{"formula": "Sc6UC6", "sg": "R-3, rhombohedral", "xc": "DFT (r2SCAN)", "net magnetic moment [μB/atom]": 0.0}
{"formula": "Ag3DyTe3", "sg": "R-3, rhombohedral", "xc": "r²SCAN+rVV10", "remark": "4f moments left out", "net magnetic moment [μB/atom]": 0.0}
{"formula": "Al7ZnNb2", "sg": "Amm2, orthorhombic", "xc": "DFT (r2SCAN)", "net magnetic moment [μB/atom]": 0.0}
{"formula": "HgInGaS4", "sg": "I-4", "xc": "HSE06+D3", "net magnetic moment [μB/atom]": 0.0}
{"formula": "alpha-quartz-type FePO4", "sg": "P3121", "xc": "DFT (r2SCAN)", "net magnetic moment [μB/atom]": 0.0}
{"formula": "ZrSm5N6", "sg": "P63/mmc, hexagonal", "xc": "DFT (r2SCAN)", "remark": "4f moments left out; the magnetic order is undecided", "net magnetic moment [μB/atom]": 0.0}
{"formula": "AgMgZnAlO4", "sg": "Pc", "xc": "DFT (r2SCAN)", "net magnetic moment [μB/atom]": 0.0}
{"formula": "AgCaBaIO6", "sg": "Cm, monoclinic", "xc": "hybrid DFT (HSE06)", "net magnetic moment [μB/atom]": 0.0}